formula  symmetry  theory  result
monoclinic CuScS2  C2/m  DFT-r2SCAN  electron density of states mass 2.7 m_e; effective density of conduction states at 300 K 1.1e+20 per cm³; distance to the next conduction band 0.15 eV; hole mass 0.53 m_e; hole density of states mass 0.64 m_e; effective density of valence states at 300 K 1.3e+19 per cm³
triclinic C19H17Cl2PPd  P-1  r2SCAN+rVV10  electron density of states mass 6.0 m_e; effective density of conduction states at 300 K 3.7e+20 per cm³; distance to the next conduction band 0.12 eV; hole density of states mass 15 m_e; effective density of valence states at 300 K 1.4e+21 per cm³; distance to the next valence band 0.01 eV
Sr2GdOsO6  P21/c  DFT-r2SCAN  electron density of states mass 1.8 m_e; effective density of conduction states at 300 K 6.1e+19 per cm³; distance to the next conduction band of its spin 0.41 eV; hole mass 2.8 m_e; hole density of states mass 3.7 m_e; effective density of valence states at 300 K 1.8e+20 per cm³
monoclinic K2NdYS4  P2/m  r2SCAN+rVV10  electron density of states mass 1.1 m_e; effective density of conduction states at 300 K 2.9e+19 per cm³; distance to the next conduction band 0.02 eV; hole mass 0.90 m_e; hole density of states mass 1.7 m_e; effective density of valence states at 300 K 5.4e+19 per cm³
rhombohedral CeCr3(BO3)4  R32  r2SCAN+U  electron density of states mass 2.1 m_e; effective density of conduction states at 300 K 7.5e+19 per cm³; distance to the next conduction band of its spin 0.02 eV; distance to the conduction bottom of the other spin 0.84 eV; hole density of states mass 21 m_e; effective density of valence states at 300 K 2.4e+21 per cm³
triclinic Mn5Cr(PO4)6  P1  r2SCAN+U  electron density of states mass 1.6 m_e; effective density of conduction states at 300 K 5.1e+19 per cm³; distance to the next conduction band of its spin 0.46 eV; distance to the conduction bottom of the other spin 0.25 eV; hole mass 4.1 m_e; hole density of states mass 4.4 m_e
Cm2BrCl5  Pm  r2SCAN+rVV10  electron density of states mass 30 m_e; effective density of conduction states at 300 K 4.2e+21 per cm³; distance to the next conduction band of its spin 0.00 eV; hole mass 4.5 m_e; hole density of states mass 7.7 m_e; effective density of valence states at 300 K 5.4e+20 per cm³
K2HfSe3  C2/m  r2SCAN+rVV10  electron density of states mass 3.1 m_e; effective density of conduction states at 300 K 1.4e+20 per cm³; distance to the next conduction band 0.05 eV; hole mass 0.90 m_e; hole density of states mass 1.4 m_e; effective density of valence states at 300 K 4.1e+19 per cm³